{"compound": "monoclinic SnBr2", "space_group": "C2/m, No. 12", "system": "under uniaxial strain of +1.5% in the [100] direction, other dimensions fixed", "method": "LDA", "computed bandgap energy [eV]": 1.69, "experimental value": "unstrained SnBr2 (Pnma): band gap 3.4 eV"}
{"compound": "Pb2CdS3", "space_group": "Immm", "system": "+3% biaxial strain in the (001) plane", "method": "GLLB-SC", "computed bandgap energy [eV]": 1.22}
{"compound": "GaAs", "space_group": "Cmc21", "method": "HSE12", "computed bandgap energy [eV]": 1.64, "experimental value": "GaAs (phase not stated): band gap 1.4 eV (n+ layer, rounded value)"}
{"compound": "Mg3HgSe2Te2", "space_group": "P3m1", "system": "on the lattice of Cd3HgSe2Te2", "method": "AM05", "computed bandgap energy [eV]": 0.58}
{"compound": "trigonal Hf2TaSe4Te2", "space_group": "P3m1, No. 156", "method": "HSE06+D3(BJ)", "computed bandgap energy [eV]": 0.00}
{"compound": "orthorhombic BaMgSeS", "space_group": "Pmm2, No. 25", "method": "DD-r²SCANH", "computed bandgap energy [eV]": 3.70}
{"compound": "hexagonal Na3Sb", "system": "8 GPa", "method": "r2SCAN", "computed bandgap energy [eV]": 1.72, "experimental value": "Na3Sb (hexagonal, Na3As type, P63/mmc): band gap 1.1 eV (n-type)"}
{"compound": "orthorhombic BaTiMnP2O", "space_group": "Pmmm, No. 47", "method": "PBEsol+DMFT", "computed bandgap energy [eV]": 0.00}
{"compound": "rhombohedral Sr4SSe3", "space_group": "R-3m, No. 166", "method": "HSE06", "computed bandgap energy [eV]": 3.12}
{"compound": "monoclinic NiBi2", "space_group": "C2/m, No. 12", "method": "vdW-DF2", "computed bandgap energy [eV]": 0.00}
{"compound": "rhombohedral Sc6WO12", "space_group": "R-3, No. 148", "method": "HSE06", "computed bandgap energy [eV]": 4.79}
{"compound": "tetragonal Y3AgZn2", "space_group": "P4/mmm, No. 123", "method": "AM05", "computed bandgap energy [eV]": 0.00}
{"compound": "cubic MgTiIrGa", "space_group": "F-43m, No. 216", "method": "SCAN", "computed bandgap energy [eV]": 1.23}
{"compound": "rhombohedral In4N3Sb", "space_group": "R3m, No. 160", "method": "AM05", "computed bandgap energy [eV]": 0.00}
{"compound": "hexagonal NaBrCl2", "space_group": "P6_3/mmc, No. 194", "method": "HISS", "computed bandgap energy [eV]": 3.84}
{"compound": "orthorhombic CaNi2PtAl2", "space_group": "Cmmm, No. 65", "method": "PBEsol+DMFT", "computed bandgap energy [eV]": 0.00}